* bare (010) surface plane of NiSi (Pnma indexing, shortest cell edge along b), reaction aniline → NHPh* + H* (by N-H scission), 1.13 nm² supercell, gas pressure 10 Pa: transition-state theory on rev-vdW-DF2//r²SCAN+rVV10 (remark: this method missed its lab check on sticking probabilities; assumes that the H is carried off; the slab has a lower form) log10 of the net turnover frequency in s⁻¹ at 150 °C, neglecting competing reactions 3.9, log10 of the net turnover frequency in s⁻¹ at 250 °C, neglecting competing reactions 4.4, log10 of the net turnover frequency in s⁻¹ at 350 °C, neglecting competing reactions 4.3, log10 of the net turnover frequency in s⁻¹ at 450 °C, neglecting competing reactions 4.2
* the gas-phase dissociative ionization e⁻ + RhH(OAc)2 → Rh(OAc)2 + H⁺ + 2 e⁻: ωB97M-V//ωB97X-D3(BJ) (remark: not checked against measurements) thermochemical threshold E$_{th}$(0 K) 15.95 eV
* Mo (#229), freestanding 0.22-nm-thick (110)-oriented thin film, 1 ML, T = 300 K, I ∥ [001]: r2SCAN (remark: not checked against measurements; the relaxation wasn't fully converged; magnetic here, unlike the bulk, perhaps spuriously; functionals differ widely on its moments) width-normalized ballistic conductance at ΔE$_{F}$ = -0.2 eV 7.59 G₀/nm, width-normalized ballistic conductance at ΔE$_{F}$ = -0.1 eV 7.96 G₀/nm, width-normalized ballistic conductance at ΔE$_{F}$ = +0.1 eV 8.69 G₀/nm, width-normalized ballistic conductance at ΔE$_{F}$ = +0.2 eV 9.02 G₀/nm
* RuCl3 + Cl⁻ channel of DEA to gaseous RuCl4: PBE0-D3(BJ)//ωB97X-D3(BJ) (remark: not checked against measurements; a ground state's spin is unsure) thermochemical threshold E$_{th}$(0 K) -1.08 eV
* the gas-phase dissociative ionization e⁻ + Ru(acac)(CO)2 → Ru(CO)2 + acac⁺ (rearranged) + 2 e⁻, acac: acetylacetonato: B2GP-PLYP-D3(BJ)//ωB97X-D3(BJ) (remark: not checked against measurements) thermochemical threshold E$_{th}$(0 K) 12.65 eV
* α-cristobalite SiO2(101) with 4.9 single silanols per nm², N atom (in C8H20MoN3; bonded to 2 H and Mo; accepting an H bond from O) of the adsorbed product of the step O-Mo(NtBu)2(NMe2)* + NH3 → O-Mo(NtBu)2(NH2)* + HNMe2 (earlier: Mo(NtBu)2(NMe2)2 binds at O-H and loses NMe2 as HNMe2), coverage 0.61 per nm²: r²SCAN on r²SCAN+rVV10 geometries (remark: the product may have lower forms) Bader charge on N in the ground state -1.34 e, Bader charge of N with the core hole (hole charge included) -1.25 e, Bader electrons gained by the adsorbate upon core-hole creation (overestimates the charge transfer) 0.17
* reaction Ru(Me-amd)2(CO)2* → Ru(CH3NC(CH3)NCH2)(Me-amd)(CO)2* + H* on Ru(0001) precovered with 10.1 H per nm², 1.59 nm² cell, Me-amd: N,N'-dimethylacetamidinate: harmonic transition-state theory on r²SCAN+rVV10//rev-vdW-DF2 (remark: the same calculation in rev-vdW-DF2 missed its lab check on clean surfaces' barriers; the search may have missed a lower arrangement of the layer; may be too fast, as any rise to the separated fragments isn't counted) log10 of the forward rate coefficient in s⁻¹ at 200 °C 4.2, log10 of the forward rate coefficient in s⁻¹ at 300 °C 5.6, log10 of the forward rate coefficient in s⁻¹ at 400 °C 6.6
* Al/Ni-terminated NiAl(110) with adsorbed Al(CH$_{3}$)$_{3}$: detailed balance with unit sticking on rev-vdW-DF2 (remark: this method missed its lab check on binding energies) log10 k$_{des}$ (s⁻¹) at 200 °C 8.6, log10 k$_{des}$ (s⁻¹) at 300 °C 10.2, log10 k$_{des}$ (s⁻¹) at 400 °C 11.2
* bare Si(100), with buckled dimers (p(2×2)) versus amorphous Si3N4 with 4.3 NH2 and 4.3 NH per nm², initial uptake of (tert-butyl)phosphine with no inhibitor, precursor at 10 Pa: transition-state theory on optB88-vdW//r²SCAN+rVV10 (no better than guessing on published processes) (remark: r2SCAN+rVV10 missed its lab check on sticking probabilities; first steps on ideal surfaces, not a film's selectivity; one patch of a glass that a learned potential made; the limits are for a further step that takes 1 s or no time; the slab has a lower form; this approach missed its lab check on selectivity; uptake on bare Si may be too low) lower bound on log10 of the ratio of the uptake rate on bare Si to that on Si$_{3}$N$_{4}$ at 400 °C 12.3, lower bound on log10 of the ratio of the uptake rate on bare Si to that on Si$_{3}$N$_{4}$ at 500 °C 9.9, lower bound on log10 of the ratio of the uptake rate on bare Si to that on Si$_{3}$N$_{4}$ at 600 °C 8.8, upper limit of log10 selectivity (ratio of uptake rates) for bare Si over Si$_{3}$N$_{4}$ at 400 °C 17.5, upper limit of log10 selectivity (ratio of uptake rates) for bare Si over Si$_{3}$N$_{4}$ at 500 °C 15.9, upper limit of log10 selectivity (ratio of uptake rates) for bare Si over Si$_{3}$N$_{4}$ at 600 °C 14.7
* amorphous In-Ga-Zn oxide (In:Ga:Zn = 1:1:4), Zn atom (bonded to 4 O; 3.90 Å from the defect) at an O vacancy (charge 0; the missing O was bonded to 1 In, 1 Ga and 1 Zn; nearest metals Ga at 1.4 Å, Zn at 1.5 Å, In at 2.8 Å, Ga at 3.3 Å and Zn at 3.5 Å): r2SCAN (remark: not checked against measurements; a learned potential made the glass; with the core hole its sign may differ) initial-state Zn 1s core-level binding energy shift relative to the Zn average in the defect-free film -0.19 eV, initial-state ΔBE(Zn 1s) vs. the same atom without the defect -0.11 eV
* gas-phase reaction Ga(hfac)3 → Ga(hfac)2 + hfac, hfac: hexafluoroacetylacetonato: PBE0-D3(BJ) d$_{min}$(Ga-O) to the leaving ligand in the reactant 1.960 Å, longest Ga–O distance to the leaving group in the reactant 1.965 Å, overall Wiberg-Mayer bond order between the leaving ligand and the rest of the complex 0.86, Q$_{Bader}$(L), L = leaving ligand, reactant geometry -0.70 e, electronic dissociation energy with fragments kept at their geometries in the reactant 492 kJ/mol
* α-AlF3(01-12) with one added AlF3 unit, ligand transfer F* + AlCl(CH3)2 → CH3* + AlFCl(CH3), which hands CH3 to the added Al atom (originally bonded to 5 F; already with 2 CH3 in place of as many F), 1.92 nm² cell: r²SCAN+rVV10 (remark: this method missed its lab check on barriers; a higher saddle may lie on the way) activation energy from the adsorbed state 1.71 eV, E$_{TS}$ relative to the separated reactants -0.58 eV
* perovskite (SrZrO$_{3}$)_8 containing 4 substitutional Ba at Sr positions, one quasi-random cell, stress-free, space group Pmm2, pseudocubic axes a ≤ b ≤ c, single domain at 0 K and fixed strain: LDA (remark: not checked against measurements; its symmetry isn't settled) dielectric constant along a between fields of ±1 MV/cm 61.8, P$_{a}$(1 MV/cm) − P$_{a}$(0) 5.38 μC/cm², ESD at 1 MV/cm along a 2.43 J/cm³
* the aqueous oxidation of the Si-Si bond of SiH(OSiH3)(SiH3)-SiH3 (a cluster model of silicon's native oxide) by peracetic acid, 3 further explicit waters, etchant at 1 mol/L, multistep oxidation: LC-ωPBE-D3(BJ)/SMD//B3LYP-D4 (remark: this method missed its lab check; the change with temperature is unreliable) log10 of the Eyring rate constant per bond (s⁻¹) at 80 °C and 1 M etchant -4.3
* gas-phase dissociative electron attachment e⁻ + Ta(NMe2)2 → Ta(NMe2) + NMe2⁻: B2GP-PLYP-D3(BJ)//ωB97X-D3(BJ) (remark: not checked against measurements; spin-contaminated) thermochemical threshold E$_{th}$(0 K) 3.62 eV
* the aqueous half-reaction [CrO2Cl2(OH)]⁻ + H2O + 3 H⁺ + 3 e⁻ ⇌ [CrCl2(OH)2(H2O)2]⁻: ωB97M-V/SMD//B3LYP-D4 with no outer waters (remark: this method missed its lab check; the method's mean absolute error on like measurements is 0.49 V) standard redox potential (vs. SHE) 1.58 V